Computed values

compound	space group	case	functional	remark	result
quartz (silica)	P3221	substitutional sulfur on the oxygen site neighboring substitutional zirconium on the silicon site (SO–ZrSi), spin state with total moment 1 μB for defect charge +1 and 0 μB for defect charge 0	HISS	it has rearranged away from the named sites; this method missed its lab check	transition level above valence band (+1/0) 2.98 eV; transition level below conduction band (+1/0) 5.99 eV
monoclinic ZrO2	P21/c	N on O's site next to Sc on Zr's site, in its lowest form at each charge	DD-r2SCAN	the spin is unsure; not checked against measurements	transition level above valence band (+2/+1) 1.98 eV; pressure coefficient of the transition level's height above the valence band (+2/+1) 10 meV/GPa; pressure coefficient of the transition level's depth below the conduction band (+2/+1) -8 meV/GPa
beta-Si3N4	P63/m	Hf on Si's site next to Mg on Si's site, net spin 1 μB at charge +1 and 0 μB at charge 0, in a metastable form at charge 0	DD-r2SCAN	-	transition level above valence band (+1/0) 0.78 eV; transition level below conduction band (+1/0) 6.17 eV
monoclinic hafnium oxide	P21/c	substitutional niobium on the hafnium site neighboring the hydrogen interstitial (Nb_Hf–H_i), spin state with total moment 0 μB for defect charge 0 and 1 μB for defect charge -1	HISS	this method missed its lab check	transition level above valence band (0/-1) 4.73 eV; transition level below conduction band (0/-1) 1.84 eV
YAG (Y3Al5O12)	Ia-3d	Bi on Al's site, on the 16a site with 6 O neighbours at a mean 1.92 Å	hybrid DFT (HSE06)	spin-orbit coupling matters here, and is left out; the host's gap may be too narrow	transition level above valence band (+2/0) 2.50 eV; transition level below conduction band (+2/0) 3.78 eV
an extra Ag atom in hydrogenated amorphous silicon nitride (SiN:H) with 20% H	-	mean over cells' lowest sites	DFT (r2SCAN)	not checked against measurements; the glass is a bond-switching model; the guest binds to a flaw of the glass in some cells	transition level above valence band (+1/-1) 2.23 eV
GaAlSb2	P-4m2	interstitial H, an ordered alloy	hybrid DFT (HSE06)	a lower state may be missing; spin-orbit coupling matters here, and is left out	transition level above valence band (+1/-1) 0.50 eV; transition level below conduction band (+1/-1) 0.59 eV
Al4Sb3As	P-43m	substitutional sulfur on the arsenic site (SAs), alloy with an ordered atomic arrangement	DD-RSH-CAM + a hydrogenic model with r2SCAN's band mass	spin-orbit coupling matters here, and is left out; this method missed its lab check	transition level above valence band (+1/0) 1.45 eV; transition level below conduction band (+1/0) 0.02 eV
sinoite (disilicon dinitride oxide)	-	substitutional manganese on the silicon site (MnSi), spin state with total moment 2 μB for defect charge +1 and 3 μB for defect charge 0	hybrid DFT (HSE06)	-	transition level above valence band (+1/0) 1.02 eV; transition level below conduction band (+1/0) 5.58 eV
4H-silicon carbide	P63mc	substitutional chlorine on the carbon site neighboring substitutional vanadium on the silicon site, on the quasi-cubic site of C and the quasi-cubic site of Si, net spin 1 μB at charge +3 and 2 μB at charge +2	DD-r2SCAN	-	transition level above valence band (+3/+2) 0.70 eV; transition level below conduction band (+3/+2) 2.80 eV
wurtzite zinc oxide	-	substitutional gallium on the zinc site neighboring an oxygen vacancy (GaZn–VO), spin state with total moment 1 μB for defect charge +2 and 0 μB for defect charge +1	DFT (r2SCAN)	one charge is never the lowest (negative U); the pair isn't bound at some charges; one charge would lose its carrier to a band; this method missed its lab check	transition level above valence band (+2/+1) -0.04 eV; transition level below conduction band (+2/+1) 1.30 eV
alpha-gallium nitride	-	substitutional lithium on the gallium site neighboring substitutional oxygen on the nitrogen site (LiGa–ON), spin state with total moment 2 μB for defect charge +1 and 1 μB for defect charge 0	DD-r2SCAN	-	transition level above valence band (+1/0) 0.45 eV; transition level below conduction band (+1/0) 3.24 eV
zircon-type ZrSiO4	-	boron interstitial (B_i)	G0W0@r2SCAN + r2SCAN relaxation energies	a lower state may be missing; the host's gap may be too narrow; not converged with the cell's size; not checked against measurements	transition level above valence band (+1/-1) 5.49 eV
interstitial Si inside the layer of free-standing monolayer WSi2N4	-	-	dielectric-dependent range-separated hybrid r2SCAN	the same atoms are lower as another defect; such values missed their lab check	transition level above valence band (+1/0) 0.96 eV; transition level below conduction band (+1/0) 2.30 eV; transition level relative to the vacuum level (+1/0) -4.84 eV; transition level above valence band (0/-1) 2.82 eV; transition level below conduction band (0/-1) 0.44 eV; transition level relative to the vacuum level (0/-1) -2.97 eV
tantalum occupying one molybdenum site in a single layer of 2H-MoS2 in vacuum with both in-plane lattice constants reduced by 2%	-	-	hybrid DFT (HSE06)	depends on the cell's size; such values missed their lab check	transition level above valence band (+1/0) -0.23 eV; transition level below conduction band (+1/0) 2.73 eV; transition level relative to the vacuum level (+1/0) -6.51 eV
HfZrO4 (HZO)	P21	substitutional palladium on the hafnium site (PdHf), alloy with an ordered atomic arrangement	DD-RSH-CAM	less sure for a partly filled d or f shell	transition level above valence band (-2/-3) 4.60 eV; transition level below conduction band (-2/-3) 2.12 eV; transition level above valence band (-3/-4) 5.28 eV; transition level below conduction band (-3/-4) 1.44 eV
B1 magnesium oxide	-	substitutional chromium on the magnesium site (CrMg), spin state with total moment 3 μB for defect charge +1 and 4 μB for defect charge 0	hybrid DFT (HSE06)	-	transition level above valence band (+1/0) 4.47 eV; transition level below conduction band (+1/0) 2.07 eV
zinc-blende GaAs	F-43m	S on As's site next to a vacancy of Ga, in its lowest form at each charge	DFT (r2SCAN)	-	transition level above valence band (-1/-2) 0.34 eV; pressure coefficient of the transition level's height above the valence band (-1/-2) -2 meV/GPa; pressure coefficient of the transition level's depth below the conduction band (-1/-2) 113 meV/GPa
rhombohedral yttrium oxyfluoride	R-3m	substitutional lead on the yttrium site (PbY)	hybrid DFT (HSE06)	spin-orbit coupling matters here, and is left out; the host's gap may be too narrow; this method missed its lab check	transition level above valence band (+1/-1) 2.34 eV; transition level below conduction band (+1/-1) 4.30 eV
diamond (carbon)	-	silver substitutional (AgC), spin state with total moment 1 μB for defect charge +2 and 2 μB for defect charge +1	HISS	the spin is unsure; this method missed its lab check	transition level above valence band (+2/+1) 0.50 eV; transition level below conduction band (+2/+1) 5.52 eV
diamond cubic Si	Fd-3m	Au on Si's site next to interstitial O, net spin 0 μB at charge +1 and 1 μB at charge 0	HISS	this method missed its lab check	transition level above valence band (+1/0) 0.36 eV; transition level below conduction band (+1/0) 1.06 eV
Zn4SeS3	P-43m	carbon interstitial (C_i), alloy with an ordered atomic arrangement	G0W0@r2SCAN + r2SCAN relaxation energies	a lower state may be missing; the host's gap may be too narrow; not converged with the cell's size; not checked against measurements	transition level above valence band (+2/+1) 0.69 eV
MgZn3Se4	P-43m	nickel interstitial (Ni_i), alloy with an ordered atomic arrangement	r2SCAN with HSE06 band edges	a lower state may be missing; less sure for a partly filled d or f shell; the host's gap may be too narrow	transition level above valence band (+2/+1) 0.47 eV; transition level below conduction band (+2/+1) 2.17 eV; transition level above valence band (+1/0) 1.51 eV; transition level below conduction band (+1/0) 1.13 eV
tetragonal SrTiO3	I4/mcm	Mg on Ti's site, net spin 0 μB at charge 0 and 1 μB at charge -1, in a metastable form at charge -1	HISS	one charge is never the lowest (negative U); depends on the cell's size; may include a distortion of the host itself; this method missed its lab check	transition level above valence band (0/-1) 1.44 eV; transition level below conduction band (0/-1) 2.62 eV